Simulation summary

- dried amorphous SiO2, with strained, exposed Si and 1.4 free OH per nm², reaction O-H* + SiH3(NiPr2) → O-SiH3* + HNiPr2 (first ligand exchange), 1.45 nm² cell: r2SCAN+rVV10 (remark: one patch of a glass that a learned potential made) energy of the slab's highest occupied state with respect to vacuum after reaction and desorption of any gaseous byproduct -7.93 eV, lowest unoccupied eigenvalue of the final-state slab (E_vac = 0, any gas-phase product removed) -2.14 eV, μ_after − μ_before for the surface in this step (per cell, outward component, without any gaseous product) 0.03 e Å